Simulation summary

crystal; symmetry; case; method; remark; average DOS within approximately ±0.4 eV of the Fermi level [states/eV per atom]
Ba2PdCuN; P4/mmm, #123; -; SCAN+rVV10; -; 0.254
LaAuBi2; P4/nmm, #129; Y substitutional on La, 1 out of 8; SOGGA; -; 0.422
AgSn5; Fmmm, #69; neutral vacancy on the Ag sublattice, 24-atom supercell; r2SCAN; doubtful: it relaxed to a cell whose proportions differ from the given one's by over 8%; 0.446
ScHfZr6; P-6m2; -; HSE12; -; 0.495
Ta2Mo2S3Se5; P3m1, #156; neutral Ta antisite on the Mo site (site 2 of 2), 36-atom supercell; TASK; -; 0.423
Mg4IrPtAl2; P-6m2, #187; Ag substitutional on Pt, 1 out of 4; r²SCAN+SOC; -; 0.379
Li3SrNb4O12; Im-3, #204; N substitutional on O, 1 out of 24; r2SCAN; -; 0.111
Mo5Ge3C; P63/mcm, #193; Si substitutional on C, 1 out of 4; vdW-DF3-opt1; -; 0.800